formula & space group & functional & calculated E_g [eV] \\
\hline
GaIn2AgSc4 & R-3m, No. 166 & hybrid DFT (HSE06) & 0.00 \\
CdKAs & P4/nmm, No. 129 & GLLB-SC & 1.20 \\